Calculated properties

crystal & system & theory & remark & result \\
\hline
the reaction MoCp(CO)2* → Mo(CO)2* + (Cp)* on Mo(110) precovered with 11.4 O per nm² & 1.75 nm² cell & RPBE//rev-vdW-DF2 & the layer rearranges into a higher form than its reference, and a lower one may exist; the layer has a lower arrangement that the search missed; the barrier may be far too high, as the path may not begin at the reactant's lowest pose & reverse activation barrier from the separately adsorbed products 1.85 eV \\
reaction CuI* → Cu* + I* on Al-terminated θ-CuAl2(001) precovered with 10.9 Al per nm² & 1.46 nm² cell & r²SCAN+rVV10//rev-vdW-DF2 & the same calculation in rev-vdW-DF2 missed its lab check on clean surfaces' barriers; the saddle has no imaginary mode on a rigid slab & reverse activation barrier from the separately adsorbed products 0.60 eV; energy of the transition state relative to the gas-phase reactant -4.02 eV; energy of the transition state less that on the clean surface, both relative to the gas -0.63 eV \\
the reaction SiI* + H* → HI* + Si* on Si-terminated tetragonal MoSi2(112) precovered with 7.3 Si per nm² & 1.24 nm² cell & RPBE//rev-vdW-DF2 & an adsorbed state may be short-lived; the surface itself rearranges; the layer rearranges into a lower form than its reference; the search may have missed a lower arrangement of the layer; only an estimate, as no saddle converged & reverse activation barrier from the separately adsorbed products 1.31 eV \\
bond scission in CHCC* giving CH* and C2* on the Si-terminated (111) facet of CoSi$_{2}$ bearing 16.1 Si adatoms per nm² & 1.12 nm² cell & optB88-vdW//rev-vdW-DF2 & the same calculation in rev-vdW-DF2 missed its lab check on clean surfaces' barriers; the barrier may be too high, as the path starts above the reactants' lowest state; the surface itself rearranges; the products may have a lower form, or attract & reverse activation barrier from the separately adsorbed products 0.82 eV \\
elementary step BH* → B* + H* on F/Ir(211) (F precoverage 14.6 nm⁻²) & 1.09 nm² cell & r²SCAN+rVV10//rev-vdW-DF2 & the same calculation in rev-vdW-DF2 missed its lab check on clean surfaces' barriers; the layer rearranges into a higher form than its reference, and a lower one may exist; an adsorbed state may be short-lived; the layer has a lower arrangement that the search missed; the layer rearranges into a lower form than its reference; the products may have a lower form, or attract & reverse activation barrier from the separately adsorbed products 0.36 eV \\
dissociation of adsorbed H$_{2}$ into 2 H adatoms on Ru(0001) at an acetylacetonate coverage of 1.9 nm⁻² & 1.59 nm² cell, acac: acetylacetonate & r²SCAN+rVV10//rev-vdW-DF2 & the same calculation in rev-vdW-DF2 missed its lab check on clean surfaces' barriers & reverse activation barrier from the separately adsorbed products 0.96 eV; energy of the transition state relative to the gas-phase reactant -0.37 eV \\
reaction Ni(CH2CHCH2)(Cp)* → Ni(cyclo[CCHCHCHCH])(CH2CHCH2)* + H* on Al/Ni-terminated NiAl(110) precovered with 3.2 I per nm² & 0.94 nm² cell & RPBE//rev-vdW-DF2 & the layer rearranges into a higher form than its reference, and a lower one may exist & reverse activation barrier from the separately adsorbed products 0.60 eV \\
the reaction C6H6* → cyclo[CCHCHCHCHCH]* + H* on Si-terminated C54-TiSi2(111) precovered with 18.4 Si per nm² & 1.36 nm² cell & RPBE//rev-vdW-DF2 & the surface itself rearranges; the layer rearranges into a lower form than its reference; an adsorbed state may be short-lived; the layer is metastable; only an estimate, as no saddle converged & reverse activation barrier from the separately adsorbed products 1.64 eV \\